Calculated properties

formula, functional, remark, bond dissociation energy at 0 K [eV]
gas-phase dissociation TaCl4(OiPr) → TaCl3(OiPr) + Cl, B2GP-PLYP-D3(BJ)//ωB97X-D3(BJ), not checked against measurements, 4.04
SiF(OH)₃ → Si(OH)₃ + F (gas phase), CCSD(T)//ωB97X-D3(BJ), not checked against measurements, 7.10
the gas-phase dissociation InMe(SH) → In(SH) + CH3, CCSD(T)//ωB97X-D3(BJ), not checked against measurements, 0.76
the gas-phase dissociation FeCl2(CO) → FeCl(CO) + Cl, ωB97M-V//ωB97X-D3(BJ), not checked against measurements, 3.74